Calculated properties

reaction Hf(N(CH3)2)3(NH2)(Cp)* → Hf(HN(CH3)2)(N(CH3)2)2Cp(NH)* on Hf/N-terminated HfN(100) by optB88-vdW//rev-vdW-DF2 (remark: the same calculation in rev-vdW-DF2 missed its lab check; a much lower path may exist) -> forward activation barrier from the adsorbed reactant 1.98 eV
bare Ir(111) surface, band of the antisymmetric C-H stretch of CH3 bonded to Ir (2 modes per cell) at the reacting site before the step Me* → CH2* + H* (earlier: Me is adsorbed alone), 1.0 nm² cell by r²SCAN+rVV10 -> avg. bond length (stretching bonds) 1.092 Å, Cartesian interatomic force constant along the bond 30.4 eV/Å²
cobalt interstitial in amorphous MgSiO$_{3}$, mean over cells' lowest sites by DD-PBE0 on r²SCAN geometries (remark: not checked against measurements; a learned potential made the glass) -> E(3+/2+) - E$_{VBM}$ 1.23 eV, E(2+/+) - E$_{VBM}$ 4.81 eV, E(+/-) - E$_{VBM}$ 5.96 eV
Ta(110) whose terrace holds 0.8 Br atoms per nm², etch step *Ta + *Br → TaBr(g) (the Ta is an adatom, and takes Br from the terrace), 1.23 nm² cell by RPBE//r²SCAN+rVV10 (remark: not checked against measurements; its electronic state is in doubt; the open-shell product is less sure; the product is barely a minimum) -> energy of the desorbed gaseous product relative to its adsorbed state 5.67 eV
amorphous Ga-Zn-O with Ga:Zn = 5:1, O atom (of those within 4 Å) whose 1s level changes most at an O vacancy (charge +2) by LAK ΔSCF on r²SCAN geometries (remark: not checked against measurements; a learned potential made the glass; without the cell's charged background, about 0.2 eV higher per unit of positive charge; some sites include a lasting rearrangement of the glass) -> average O 1s chemical shift from the mean oxygen binding energy in the defect-free film (35 sites) 0.51 eV, O 1s binding energy minus its mean over O atoms in the defect-free film, lowest of 35 sites -0.57 eV, O 1s binding energy minus its mean over O atoms in the defect-free film, highest of 35 sites 1.68 eV, O 1s XPS binding energy shift from the oxygen average of the defect-free film, mean of the 6 sites coordinated to 2 Ga and 1 Zn 0.07 eV, mean O 1s core-level binding-energy shift over the 20 sites bonded to 3 Ga (relative to the O mean in the defect-free film) 0.75 eV, O 1s XPS binding energy shift from the oxygen average of the defect-free film, mean of the 5 sites coordinated to 3 Ga and 1 Zn 0.31 eV
AlCu$_{3}$ (space group Pmmn, #59), unsupported (010) film with a thickness of 0.64 nm, made, with the a axis shorter than b, 5 atomic layers, both faces Al/Cu-terminated, 300 K, current along [001] by PBEsol on rescaled r²SCAN geometries (remark: not checked against measurements) -> ballistic conductance normalised to width 8.03 G₀/nm, area-specific ballistic conductance G$_{bal}$/A 0.970 ×10¹⁵ S/m², ballistic conductance per unit area relative to bulk 1.01, (σ/τ)/(σ/τ)_bulk at equal constant τ 0.919
O vacancy near the interface of SiO$_{2}$ on the ±c polar faces of 4H-SiC, 2.6 Å into the amorphous SiO2 from interface 2, the C face, (000-1), of 4H-SiC against SiO2, total charge 0, reaction: Si-Si + H2O → Si-OH + H-Si by DFT-r2SCAN (remark: one path at one site in one model; the reactants have a lower arrangement; not checked against measurements) -> relative energy of the initial state (zero: separated neutral site and H$_{2}$O gas molecule) -0.07 eV
amorphous In-Zn-O with In:Zn = 1:1, In atom (with a share of the trapped electrons; neighbours O at 2.12, 2.19 and 2.29 Å; nearest metal Zn at 2.90 Å; 3.8 Å from the defect) at interstitial H (charge -1; as a hydroxyl; nearest metals Zn at 2.3 Å, Zn at 2.5 Å, In at 2.8 Å, Zn at 3.3 Å and In at 3.3 Å) by HSE06 on r²SCAN geometries (remark: such values missed their lab check, which had only other elements; a learned potential made the glass; it may ionize in a larger cell; metals trap two of the electrons, and in HSE06 such forms are almost never as stable as charge +1) -> quadrupole coupling constant C_Q of ¹¹⁵In 249 MHz, electric-field-gradient (EFG) asymmetry η 0.78
a free-standing (001) film of 6 cation layers cut from antipolar orthorhombic (Pbca) Hf0.5Zr0.5O2, indexed on a 10.0 × 5.2 × 5.1 Å cell, Hf and Zr in alternate planes, bare, doped with 1 Ge for Hf per 53 Å² cell, dopants in the second cation layer by one-shot HSE06 on r²SCAN+rVV10 orbitals and geometries (remark: the same calculation in r2SCAN+rVV10 missed its lab check) -> Ge dopant segregation energy referenced to the mid-film position, negative for favorable segregation -0.875 eV per Ge
monoclinic Ga$_{2}$O$_{3}$, Be$_{Ga}$-F$_{O}$ pair, charge 0, at a 4-fold site of Ga and a 3-fold site of O, Cs symmetry by PBEsol at r²SCAN's lattice -> average distance between the defect Be atom and 3 neighboring O atoms 1.597 Å, average distance between the defect F atom and 2 neighboring Ga atoms 2.043 Å
oxygen interstitial near the interface between monoclinic HfO$_{2}$(001) and amorphous SiO$_{2}$, 0.3 Å into the monoclinic HfO2 from interface 2, bonded to 2 O at charge +2, bonded to 2 Hf + 1 Si at charge -2, Fermi level at the VBM of monoclinic HfO2, against O2 molecules by DFT-r2SCAN (remark: one site in one model; the defect moves or rebonds away from this site; its depth differs with its charge; not checked against measurements) -> formation energy of the +1 charge state -0.31 eV
α-cristobalite SiO$_{2}$(101) with 4.9 NH$_{2}$ per nm², etch step (*O)3Si(NH2) + H2O(g) → (*O)3Si(OH) + NH3(g) (H2O replacing NH2), 1.63 nm² cell by transition-state theory on RPBE//r²SCAN+rVV10 (remark: r2SCAN+rVV10 missed its lab check on barriers; the surface is metastable, as it has a lower form) -> decadic logarithm of the barrier-crossing frequency per vacant site in s⁻¹ from the gas at 1 Torr and 25 °C -19.4, decadic logarithm of the barrier-crossing frequency per vacant site in s⁻¹ from the gas at 1 Torr and 250 °C -10.4, decadic logarithm of the barrier-crossing frequency per vacant site in s⁻¹ from the gas at 1 Torr and 600 °C -5.5, common logarithm of the rate coefficient in s⁻¹ for crossing the barrier from the adsorbed state at 25 °C -11.7
Si$_{2}$Zr (space group Cmcm, #63), B hopping between interstitial positions, at rest B takes a site of Si and pushes that atom out by PBEsol on rescaled r²SCAN geometries (remark: not checked against measurements; an unconverged hop may be higher) -> migration energy E$_{m}$ within the (010) plane excluding ZPE 1.23 eV, migration energy E$_{m}$ within the (010) plane including r2SCAN ZPE 1.22 eV
Co segregant at the N-terminated Ir(111)/WC-type TaN(0001) coincidence interface, one solute atom per 1.02 nm², matched at 16:13 surface cells, rotated by 13.9°, TaN strained by 2.7% and 2.7% by RPBE (remark: the same calculation in r2SCAN missed its lab check; an idealized interface, with no sites tried inside the TaN; the fracture surfaces are metastable) -> Rice-Wang change in work of separation per solute atom, solute on the Ir fracture surface (negative if embrittling) -1.08 eV
bare Al(111) surface, band of the symmetric Mo-O stretch of O bonded to Al and Mo (one mode per cell) at the reacting site after the step MoO2Cl2 → MoO2Cl* + Cl*, 1.1 nm² cell by DFT-PBEsol (remark: the product may have lower forms) -> avg. bond length (stretching bonds) 1.842 Å
hydroxylated (111)-oriented slab of bixbyite Y$_{2}$O$_{3}$ with 3.1 bridged OH groups per nm², surface Y atom (bonded to 5 O, and to O of the adsorbate; 1.3 Å below the adsorbate-free surface's top heavy atom) beside the adsorbed product of the step OH* + CF3COOH → O2CCF3* + H2O, coverage 0.52 per nm² by PBEsol ΔSCF on r²SCAN+rVV10 geometries (remark: its lab check passed, but had no case like this; its calibration, in a metal, may not carry over; the product may have lower forms; less sure for a transition metal in a compound) -> Y 3d5/2 BE (vs. E$_{vac}$ of the adsorbate-free surface, one-point calibration to experiment) 160.04 eV
Pt(111) clean surface, reaction SiCl4 → SiCl3* + Cl* (dissociative adsorption), 1.07 nm² cell by r²SCAN+rVV10 (remark: its electronic state is in doubt) -> ZPE shift of the forward reaction barrier, from the adsorbed state 0.00 eV, ZPE correction to the transition state energy, referenced to the separated reactants -0.02 eV, ΔZPE_ads before reaction -0.01 eV, ΔE$_{ZPE}$ of the product state, referenced to the separated reactants 0.00 eV
a-InGaZnO$_{4}$ cooled at a rate of 3 × 10¹² K/s, Zn atom (bonded to 5 O at 1.95 to 2.17 Å), defect-free, quenched sample 6 by DFT-r2SCAN (remark: such values missed their lab check; a learned potential made the glass; the sign means little, as η is near 1) -> ⁶⁷Zn quadrupole coupling C_Q (eQV_zz/h) 17.6 MHz, electric-field-gradient (EFG) asymmetry η 1
bare (010) surface of NiSi (space group Pnma, b < a and b < c), Zr atom (bonded to 4 N, and to Ni and Si of the surface) of intact adsorbed Zr(NMe2)4, coverage 0.44 per nm² by PBEsol ΔSCF on r²SCAN+rVV10 geometries (remark: not checked against measurements; the thin slab distorts; the surface is metastable, as it has a lower form; partly dissociated, with a bond stretched by over 18%; less sure for a transition metal in a compound) -> core-level Zr 3d5/2 binding-energy shift (relative to Zr bonded to 4 N in gaseous Zr(NMe2)4, after adding the adsorbate-free surface's work function) 0.09 eV
β-N$_{4}$Si$_{3}$, Pd$_{Si}$ center, charge -2, spin 1, about Cs symmetry, nucleus: N with 3 Si at 1.73 to 1.77 Å, 3.11 Å from the atom with the most spin by DD-PBE0 on HSE06 geometries -> isotropic hyperfine parameter A$_{iso}$ of ¹⁴N 3.37 MHz, ¹⁴N anisotropic hyperfine constant b (A∥ = a + 2b) 0.59 MHz, C$_{Q}$(¹⁴N) -2.33 MHz, atomic spin population (Voronoi partitioning) 0.023 electrons
wurtzite GaN, Ca$_{Ga}$-P$_{N}$ pair, net spin 1 μB at charge 0 and 0 μB at charge -1 by HISS + one-dimensional multiphonon theory with HSE06 coupling (remark: the pair isn't bound at some charges; from an extrapolated curve; other routes probably dominate; such values missed their lab check badly, and real capture can be far faster) -> hole-capture cross section of the -1 charge state at 300 K, direct multiphonon process 3.8e-19 cm²
the gas-phase ligand exchange ReF6 + BCl3 → ReClF5 + BCl2F by r²SCAN-D4//ωB97X-D3(BJ) (remark: not checked against measurements; strong spin-orbit coupling is left out) -> transition-state enthalpy at 298 K relative to the separated reactants, doublet path, step 1 of 2 79.7 kJ mol⁻¹
reaction Rh(cyclo[CCH2CH2CHCHCH2CH2CH])(Cp)* → Rh(Cp)* + cyclo[CCH2CH2CHCHCH2CH2CH]* on Rh(100) by optB88-vdW//rev-vdW-DF2 (remark: the same calculation in rev-vdW-DF2 missed its lab check; an adsorbate's ring lies on the surface, and has nearly left its metal; the barrier may be too low, as DFT didn't follow the whole path; the barrier may be far too high, as the path may not begin at the reactant's lowest pose) -> forward activation barrier from the adsorbed reactant 0.91 eV
clean m-HfO$_{2}$(001), surface Hf atom (bonded to 6 O, and to O of the adsorbate; 1.2 Å below the adsorbate-free surface's top heavy atom) beside intact adsorbed HCOOH, coverage 0.95 per nm² by r²SCAN on r²SCAN+rVV10 geometries (remark: the surface is metastable, as it has a lower form; at best metastable, as a reacted form is lower; a bond of the surface opens) -> net Bader charge of the hafnium atom in the ground state 2.64 e, final-state Bader charge of Hf, including the core-hole charge 2.79 e
free pair of neutral lutetium and rhenium atoms, lowest electronic state found, relative to the separate atoms by scalar-relativistic r²SCAN (remark: not checked against measurements) -> pair interaction energy at an interatomic distance of 0.4 Å 10125.2 eV, pair interaction energy at an interatomic distance of 0.45 Å 7055.7 eV, pair interaction energy at an interatomic distance of 0.5 Å 4963.5 eV, pair interaction energy at an interatomic distance of 0.6 Å 2521.3 eV, pair interaction energy at an interatomic distance of 0.7 Å 1347.7 eV, pair interaction energy at an interatomic distance of 0.8 Å 756.7 eV
surface Al(CH$_{3}$)$_{3}$ splitting into Al(CH$_{3}$)$_{2}$ and CH$_{3}$, all adsorbed, on Al/Sc-terminated Al$_{3}$Sc(111) precovered with 3.0 C5H5 (Cp) per nm², 2.03 nm² cell by rev-vdW-DF2 (remark: this method missed its lab check on clean surfaces' barriers; the surface itself rearranges; may include a further rebuilding of the surface) -> forward activation barrier from the adsorbed reactant 0.68 eV, E$_{TS}$ − E(separately adsorbed products) 1.11 eV, E$_{TS}$ relative to the gas-phase reactant 0.13 eV
non-crystalline Ta$_{2}$O$_{5}$ bearing 4.7 surface OH groups per nm², reaction O-TiCl3* + H2O → O-TiCl2(OH)* + HCl (co-reactant's ligand exchange; following O-H* + TiCl4 → O-TiCl3* + HCl; the grafted Ti is bonded to two O and one OH of the surface), 1.27 nm² cell by r²SCAN+rVV10 (remark: one patch of a glass that a learned potential made) -> newly formed Ti–O bond distance in the final state 1.79 Å
amorphous In-Ga-Zn oxide (In:Ga:Zn = 2:3:1), Ga atom (bonded to 5 O at 1.84 to 2.31 Å), defect-free, quenched sample 8 by DFT-r2SCAN (remark: such values missed their lab check; a learned potential made the glass) -> ⁷¹Ga quadrupolar coupling constant C_Q -11.7 MHz, electric-field-gradient (EFG) asymmetry η 0.58
hydrolysis of the Si–O bond in the SiO$_{2}$ cluster model Si(OSiH$_{3}$)(OH)$_{2}$-OSiH$_{3}$ by H2O in aqueous solution, no further explicit waters, etchant at 1 mol/L, an alternative to the lowest path found, associative path by DLPNO-CCSD(T)/CBS//B3LYP-D4 plus ωB97M-V/SMD solvation (remark: this method missed its lab check) -> maximum Gibbs energy rise from the reactants or any minimum to a later transition state at 25 °C 154.4 kJ mol⁻¹
wurtzite OZn (space group P6$_{3}$mc, #186), Li$_{Zn}$-V$_{O}$ pair, charge 0, spin 1/2, about Cs symmetry, nucleus: O with 4 Zn at 1.95 to 1.99 Å, 1.95 Å from the atom with the most spin, mean of 2 alike by r²SCAN on HSE06 geometries (remark: this charge is never the stable one) -> C$_{Q}$(¹⁷O) -0.88 MHz, atomic spin population (Voronoi partitioning) 0.025 electrons
surface reaction Al(CH$_{3}$)$_{3}$Cl(ads) + NiCl(ads) → Al(CH$_{3}$)$_{2}$Cl(ads) + Ni(CH$_{3}$)Cl(ads) on Ni(111) by harmonic transition-state theory on optB88-vdW//rev-vdW-DF2 (remark: the same calculation in rev-vdW-DF2 missed its lab check on barriers; a bond is so stretched that an adsorbate may be little more than its pieces; the path may rise further; the path may not begin at the reactant's pose; only an estimate, as no saddle converged) -> common logarithm of the rate constant of the forward reaction in s⁻¹ per site, at 200 °C and unit coverages 10.8, common logarithm of the rate constant of the forward reaction in s⁻¹ per site, at 300 °C and unit coverages 11.1, common logarithm of the rate constant of the forward reaction in s⁻¹ per site, at 400 °C and unit coverages 11.3
anatase TiO2 (space group I41/amd), Cr on Ti's site, charge 0, spin 1, about C2v symmetry, nucleus: Cr with 6 O at 1.77 to 2.06 Å, part of the defect and with the most spin by PBEsol on HSE06 geometries (remark: not checked against measurements) -> chromium-53 nuclear quadrupole coupling constant (NQCC) 20.8 MHz